HSE06 on r2SCAN geometries run on amorphous Ga-Zn-O with Ga:Zn = 1:1, Zn atom (bonded to 4 O; 3.47 Å from the defect) (the higher in coupling of 2 such) at an O vacancy holding one H (charge -1; as H on metal; the missing O was bonded to 2 Ga and 1 Zn; nearest metals Ga at 1.2 Å, Ga at 1.8 Å, Zn at 2.1 Å, Ga at 3.4 Å and Ga at 3.7 Å) (remark: such values missed their lab check; a learned potential made the glass; metals trap two of the electrons) finished: nuclear quadrupole coupling constant C_Q of ⁶⁷Zn = 14.4 MHz
DFT (r2SCAN) run on a-InGaZnO (In:Ga:Zn = 2:1:3), Zn atom (bonded to 4 O; 3.98 Å from the defect) at an O vacancy holding one H (charge +1; as H on metal; the missing O was bonded to 2 In and 2 Zn; nearest metals Zn at 1.8 Å, In at 2.0 Å, In at 2.5 Å, Zn at 2.7 Å and In at 3.5 Å) (remark: such values missed their lab check; a learned potential made the glass) finished: nuclear quadrupole coupling constant C_Q of ⁶⁷Zn = 25.8 MHz, asymmetry ηQ of the quadrupole coupling tensor = 0.66